PdNi$_{4}$Cu$_{4}$(001) slab in I4/mmm, #139, d$_{slab}$ = 3.5 Å by GGA-PBEsol => surface energy per unit area 2.1 J/m^2
La$_{2}$SnO$_{5}$ in Pbam, #55 by GGA-PBEsol => K$_{0}$ 159 GPa
Sc$_{5}$As$_{3}$ in P6$_{3}$/mcm, #193, neutral As vacancy defect (VAs), As-rich environment, 32 atoms per supercell by r²SCAN+SOC => defect formation enthalpy ΔH$_{f}$ 4.6 eV
Zr in Fm-3m by LDA => electronic DOS in a window of about ±0.4 eV centered on the Fermi energy 1.522 states/eV per atom
Cu$_{4}$Sn$_{3}$Pb$_{5}$ in P-43m, #215 by GGA-PBEsol (remark: doubtful) => electronic DOS in a window of about ±0.4 eV centered on the Fermi energy 0.569 states/eV per atom, ΔH$_{mix}$ relative to CuSn$_{2}$ (Fm-3m) and CuPb$_{2}$ (Fm-3m) 11.71 meV per atom
FrGaP in Immm, Si substituting for P, 10% Si by HSE12 => electronic DOS in a window of about ±0.4 eV centered on the Fermi energy 0.120 states/eV per atom
La2YLuO4Te2 in Amm2 by r²SCAN => hole effective mass m$_{h}$* harmonically averaged over directions 0.516 mₑ, Voigt–Reuss–Hill shear modulus 28.75 GPa, aggregate Young's modulus Y (VRH) 76.95 GPa, ΔH$_{mix}$ relative to LaYO$_{2}$Te (I4mm) and LaLuO$_{2}$Te (I4mm) -0.180 meV per atom, ν$_{VRH}$ 0.338, aggregate compressional wave velocity V$_{P}$ 4.109 km/s
Fr2PdBr6 in Fm-3m, Co substituting for Pd, 1 in 4 by HLE16 => calculated max. energy gap near E$_{F}$ 0.415 eV, calculated energy of the lowest unoccupied state relative to the highest occupied state 0.000 eV
Ni$_{2}$CuAl$_{4}$ in R3m, #160, neutral Al vacancy defect (VAl) (site 1 of 4), 28-atom simulation cell by HSE => electronic DOS in a window of about ±0.4 eV centered on the Fermi energy 0.343 states/eV per atom
In2GaAl3Sb6 in P-4m2, neutral Al interstitial, 24-atom cell by HSE (remark: doubtful) => total spin moment m$_{s}$ of the cell 0.250 μB, largest local magnetic moment (spin contribution) 0.024 μB
ZnSeF(100) slab in C2, #5, d$_{slab}$ = 13.6 Å by HSE => calculated electronic band gap 2.3 eV
GdCrO4, (110) film, about 10 Å thick, with Se for the outermost O by GGA-PBEsol => magnetic moment 1.3 Bohr magnetons per atom
Hf$_{4}$AlC$_{2}$Se(11-20) slab in P-6m2, #187, d$_{slab}$ = 6.6 Å by r²SCAN+SOC => electronic DOS in a window of about ±0.2 eV centered on the Fermi energy 0.520 states/eV per atom
ilmenite-type zinc metastannate in R-3, #148, Mg-on-Sn substitution (MgSn), substitution level 1/8 by r²SCAN => total spin moment m$_{s}$ of the cell 2 μB, largest local magnetic moment (spin contribution) 0.205 μB
K$_{5}$H$_{3}$F$_{2}$(010) slab in C2/m, #12, d$_{slab}$ = 7.7 Å by GGA-PBEsol => surface energy per unit area 0.3 J/m^2
Rh$_{5}$Zn$_{4}$Si in P4/mmm, #123 by optB86b-vdW => electronic DOS in a window of about ±0.2 eV centered on the Fermi energy 0.420 states/eV per atom
PtBiSb(001) slab in P2$_{1}$3, #198, d$_{slab}$ = 6.6 Å by HSE (remark: doubtful: it includes the strain energy of another functional's geometry) => surface energy per unit area 0.7 J/m^2
Mn$_{8}$N in Fm-3m, #225, O-on-N substitution (ON), substitution level 1/4 by PBEsol+DMFT => largest screened d-shell local moment in the paramagnetic phase 3.201 μB, max. instantaneous d moment 3.468 μB
YCu$_{2}$AlGa in Fmm2, #42 by LDA => electronic DOS in a window of about ±0.4 eV centered on the Fermi energy 0.487 states/eV per atom
InBr3 in C2/m, sheet, 1 layer by r²SCAN+D3(BJ) => valence band maximum below the vacuum level 7.6 eV
Fe$_{3}$Ir$_{8}$(100) slab in C2/m, #12, d$_{slab}$ = 12.2 Å by r²SCAN => electronic DOS in a window of about ±0.2 eV centered on the Fermi energy 0.868 states/eV per atom, spin polarization around the Fermi energy 0.99 %, largest local magnetic moment (spin contribution) 3.198 μB
RuNi$_{5}$ in Pmmn, #59 by GGA-PBEsol => aggregate compressional wave velocity V$_{P}$ 6.146 km/s, S-wave velocity of the polycrystalline material 3.277 km/s, elastic Debye temperature θ$_{D}$ 491.3 K
Ba$_{2}$Zn$_{3}$TlSn$_{4}$ in P-4m2, #115 by GGA-PBEsol => volume 26 Å3/atom
YScNi$_{2}$Zn in Imm2, #44 by GGA-PBEsol => elastic Debye temperature θ$_{D}$ 323.2 K
Sc$_{2}$NiAl$_{4}$Ge$_{2}$(101) slab in I4/mmm, #139, d$_{slab}$ = 7.8 Å by GGA-PBEsol => surface energy per unit area 1.4 J/m^2
ordered NaIn$_{0.5}$Ga$_{0.5}$Se$_{2}$ in I-4, #82 by PET-OMat-S (machine-learned potential) (remark: without LO-TO splitting) => highest-frequency Γ mode without LO–TO splitting 232 1/cm
TaIrCu$_{3}$Ni in R3m, #160 by GGA-PBEsol => electronic DOS in a window of about ±0.4 eV centered on the Fermi energy 0.605 states/eV per atom, maximum zone-centre vibrational frequency of the computational cell 417.3 1/cm, ΔH$_{mix}$ relative to TaIrCu$_{4}$ (F-43m) and TaIrNi$_{4}$ (F-43m) 17.09 meV per atom
FeW3 in Fm-3m, (110) surface, 6.5 Å film by GGA-PBEsol => electronic DOS in a window of about ±0.2 eV centered on the Fermi energy 0.985 states/eV per atom, spin polarization around the Fermi energy 0.06 %, largest local magnetic moment (spin contribution) 2.092 μB
Ir$_{2}$ZnAl in P4/mmm, #123, Ag-on-Ir substitution (AgIr), substitution level 1/16 by rev-vdW-DF2 (remark: doubtful: it includes the strain energy of another functional's geometry) => substitution energy 1.0 eV
Zr$_{4}$NbCN$_{4}$ in R3m, #160, neutral N vacancy defect (VN) (site 2 of 4), 30-atom simulation cell by HSE => electronic DOS in a window of about ±0.4 eV centered on the Fermi energy 0.304 states/eV per atom
PdNi$_{5}$(10-10) slab in P-62m, #189, d$_{slab}$ = 3.8 Å by HSE12s (remark: doubtful) => work function φ 4.2 eV
KLi$_{2}$As in Pmmn, #59 by LDA => Voigt–Reuss–Hill shear modulus 17.04 GPa, aggregate Young's modulus Y (VRH) 41.76 GPa, ν$_{VRH}$ 0.225, aggregate compressional wave velocity V$_{P}$ 4.419 km/s, S-wave velocity of the polycrystalline material 2.632 km/s, elastic Debye temperature θ$_{D}$ 311.6 K